Calculated properties

We ran r2SCAN on CdZn3SSe3 (R3m) (+2% uniaxial strain along [1-100]) and found that its c-axis lattice parameter is 9.879 Å, its density is 5.102 g/cc, its average nearest-neighbor distance is 2.427 Å, its shortest Zn–neighbor distance in the first coordination shell is 2.372 Å, its maximum first-shell Zn–neighbour separation r_max is 2.481 Å and its mean ε_trans is -0.605 %.
When MgB2F8 (P-3m1) is calculated with PBE+D3(BJ) (remark: doubtful), the c-axis lattice parameter is 5.835 Å.